FeNV3 [Cmcm, orthorhombic] by DFT-PBEsol → density of states within about 0.4 eV of the Fermi level 0.948 states/eV per atom, shear modulus (Hill average) 92.11 GPa, Young's modulus (Hill average) 247.5 GPa, Poisson's ratio (Hill average) 0.344, longitudinal speed of sound in a polycrystal 7.496 km/s, transverse speed of sound in a polycrystal 3.658 km/s
GeMg2O4 [Fddd, orthorhombic], neutral V_{Ge}, 28-atom cell by DFT (r2SCAN) → net spin moment of the cell 4 μB, largest spin moment on one atom 0.904 μB
Hf2MgNi2 [P4/mbm, tetragonal], (100) facet, 7.2 Å film by hybrid DFT (HSE06) (remark: doubtful: it includes the strain energy of another functional's geometry) → surface energy 1.99 J/m2
PdAl3 [Pnma] by DFT-PBEsol → density of states within about 0.4 eV of the Fermi level 0.286 states/eV per atom